| Compound | Space group | System | Functional | WF [eV] |
|---|---|---|---|---|
| SrAg5In | I-4m2 | (100) surface, 10.8 Å film | HSEsol | 3.98 |